{"formula": "BaRuO4F", "sg": "P-1", "case": "(001) surface, terminated by 2 O, with Ru beneath, from the bulk band edges", "xc": "r2SCAN", "electron affinity [eV]": 4.95}
{"formula": "SrGeOSe2", "sg": "P212121", "case": "(011) surface, ending in Sr over Se, from the bulk band edges", "xc": "r2SCAN", "electron affinity [eV]": 1.60}
{"formula": "Bi4As2S3", "sg": "P-3m1", "case": "(0001) surface, S-terminated, with Bi beneath, from the bulk band edges", "xc": "r2SCAN+rVV10", "electron affinity [eV]": 5.26}
{"formula": "Ba2CrNbO6", "sg": "P63/mmc", "case": "(10-12) surface, terminated by half a plane of O, with Nb beneath, from the bulk band edges", "xc": "HSE06", "electron affinity [eV]": 2.82}
{"formula": "BiMg2O2(PO4)", "sg": "Cmcm", "case": "(110) surface, MgO-terminated, with 2 O beneath, from the bulk band edges", "xc": "HSE06", "electron affinity [eV]": 2.31}
{"formula": "Ba3Fe2O6", "sg": "I4/mmm", "case": "(103) surface, Ba-terminated, with O beneath, from the bulk band edges", "xc": "HSE06", "electron affinity [eV]": 0.90}
{"formula": "Mg2FeTeO6", "sg": "P1", "case": "(001) surface, Mg-terminated, with 3 O and Te beneath, from the bulk band edges", "xc": "r2SCAN+U", "electron affinity [eV]": 2.85}
{"formula": "ZnO2", "sg": "Pa-3", "case": "(100) surface, O-terminated, with Zn beneath, from the bulk band edges", "xc": "HSE06", "electron affinity [eV]": 2.03}
{"formula": "SrMg2NiF8", "sg": "Cmmm", "case": "(010) surface, F-terminated, with F and SrMg2NiF4 beneath, from the bulk band edges", "xc": "r2SCAN+U", "electron affinity [eV]": 2.59}
{"formula": "SrZnPF", "sg": "P4/nmm", "case": "(102) surface, ZnF-terminated, with SrP beneath, from the bulk band edges", "xc": "HSE06", "electron affinity [eV]": 2.32}
{"formula": "TiSn9O20", "sg": "C2/m", "case": "(11-1) surface, terminated by 5 O, with TiSn4 beneath, from the bulk band edges", "xc": "HSE06", "electron affinity [eV]": 5.84}
{"formula": "BaTi6O13", "sg": "P-1", "case": "(111) surface, O-terminated, with 2 O and Ti beneath, from the bulk band edges", "xc": "r2SCAN", "electron affinity [eV]": 3.98}
{"formula": "KTlO", "sg": "C2/m", "case": "(001) surface, Tl-terminated, with O beneath, from the bulk band edges", "xc": "r2SCAN", "electron affinity [eV]": 2.69}
{"formula": "BaSn2O3", "sg": "C2/c", "case": "(010) surface, ending in Ba over O, from the bulk band edges", "xc": "r2SCAN", "electron affinity [eV]": 0.60}
{"formula": "AgC5O3NH4S", "sg": "C2", "case": "(101) surface, O-terminated, with H beneath, from the bulk band edges", "xc": "r2SCAN+rVV10", "electron affinity [eV]": 3.47}
{"formula": "MgCr2O4", "sg": "Cmcm", "case": "(001) surface, ending in MgO over O, from the bulk band edges", "xc": "r2SCAN+U", "electron affinity [eV]": 3.12}
{"formula": "MgCd2Se2S", "sg": "Cmc21", "case": "(310) surface, CdSe-terminated, with MgCdSeS beneath, from the bulk band edges", "xc": "HSE06", "electron affinity [eV]": 4.21}
{"formula": "Y4Si2O7S3", "sg": "I41/amd", "case": "(001) surface, terminated by half a plane of S, with 4 O beneath, from the bulk band edges", "xc": "r2SCAN", "electron affinity [eV]": 3.28}
{"formula": "BeCdSn2As4", "sg": "I-4", "case": "(001) surface, ending in half a plane of CdSn over 2 As, from the bulk band edges", "xc": "HSE06", "electron affinity [eV]": 3.57}
{"formula": "BaCuScSe3", "sg": "Cmcm", "case": "(011) surface, Cu-terminated, with 2 Se beneath, from the bulk band edges", "xc": "r2SCAN", "electron affinity [eV]": 4.12}
{"formula": "BiF5", "sg": "I4/m", "case": "(110) surface, F-terminated, with F and BiF beneath, from the bulk band edges", "xc": "r2SCAN+rVV10", "electron affinity [eV]": 8.33}
{"formula": "Sr5(PO4)3Cl", "sg": "P63/m", "case": "(10-10) surface, terminated by half a plane of Sr, with O beneath, from the bulk band edges", "xc": "r2SCAN", "electron affinity [eV]": -0.82}
{"formula": "huntite-type YSc3(BO3)4", "case": "(11-23) surface, O-terminated, with 2 O and B beneath, from the bulk band edges", "xc": "HSE06", "electron affinity [eV]": 1.32}
{"formula": "LiGaSiO4", "sg": "Pna21", "case": "(210) surface, O-terminated, with GaO beneath, from the bulk band edges", "xc": "HSE06", "electron affinity [eV]": 2.21}
{"formula": "Ni3Fe4(PO4)6", "sg": "P-1", "case": "(01-1) surface, terminated by O (out of NiO2), with NiO (out of NiO2) and PO2 beneath, from the bulk band edges", "xc": "HSE06", "electron affinity [eV]": 5.20}
{"formula": "Mg3MnH7", "sg": "P63/mmc", "case": "(11-20) surface, terminated by half a plane of H, with Mg3MnH3 beneath, from the bulk band edges", "xc": "HSE06", "electron affinity [eV]": 1.74}
{"formula": "Cs2KRh(CN)6", "sg": "P21/c", "case": "(10-1) surface, N-terminated, with CN and CN beneath, from the bulk band edges", "xc": "r2SCAN", "electron affinity [eV]": 2.14}
{"formula": "BaCuSi2P3", "sg": "P21/m", "case": "(010) surface, BaCuP-terminated, with SiP beneath, from the bulk band edges", "xc": "r2SCAN", "electron affinity [eV]": 2.94}
{"formula": "half-Heusler ErAuSn", "case": "(110) surface, ErAuSn-terminated, with ErAuSn beneath, from the bulk band edges", "xc": "r2SCAN", "remark": "4f levels left out", "electron affinity [eV]": 3.94}
{"formula": "BeB2C2", "sg": "Pmmn", "case": "(231) surface, BeB4-terminated, with BeC4 and BeB4 beneath, from the bulk band edges", "xc": "HSE06", "electron affinity [eV]": 4.34}
{"formula": "Ca5AgO6", "sg": "C2/m", "case": "(111) surface, Ca2O2-terminated, with CaAgO2 beneath, from the bulk band edges", "xc": "HSE06", "electron affinity [eV]": 2.62}
{"formula": "double perovskite Ca2InNbO6", "case": "(010) surface, O-terminated, with O beneath, from the bulk band edges", "xc": "HSE06", "electron affinity [eV]": 3.02}